Calculated properties

compound; case; functional; WBI of the Sn–N bond to the leaving group; q_IAO(central Sn) [e]; charge of the departing N atom in the intrinsic atomic orbital basis [e]
the intermediate in the aqueous cleavage of the Sn-N bond of SnF3-NHSn(OH)3 (a cluster model of the oxidised surface of a nitride of Sn) by H3PO4; "3 further explicit waters, etchant at 1 mol/L, a path on which the metal first binds the new group; at this point: with the bond whole and a new group other than water on the metal"; ωB97M-V/SMD//B3LYP-D4; 0.48; 2.07; -0.95